Calculated properties

Task: estimate the PBEsol result for MgSrZnN2 [I4mm].
Answer: density of states within about 0.2 eV of the Fermi level 0.036 states/eV per atom

Task: estimate the r2SCAN result for Hf2WB2 [P4/mbm].
Answer: density of states within about 0.2 eV of the Fermi level 0.418 states/eV per atom